Within r2SCAN+rVV10, orthorhombic NH$_{4}$Al(CO$_{3}$)(OH)$_{2}$ (space group Pnma) is found to have an average N Bader charge of -1.23 e, an average H Bader charge of 0.55 e, an average Al Bader charge of 2.60 e, an average C Bader charge of 2.37 e and an average O Bader charge of -1.41 e.